GAM gives CdHg3Te4 (R3m, no. 160) (remark: without LO-TO splitting) a maximum zone-center phonon frequency (no LO-TO splitting) of 126 1/cm.

PET-OMat-S (machine-learned potential) predicts that AgF (P63/mmc) (remark: without LO-TO splitting) has a maximum zone-center phonon frequency (no LO-TO splitting) of 292 1/cm.